First-principles data

We ran mBEEF on AlMg₄Sc₅ (space group P4/mmm) and found that its electronic density of states near the Fermi level (within about 0.4 eV) is 0.840 states/eV per atom.
When the Pb_In defect (site 3 of 3) in In₃N₂P (space group Cmc2₁) (1 out of 12) is calculated with PBEsol, the electronic density of states near the Fermi level (within about 0.4 eV) is 0.117 states/eV per atom.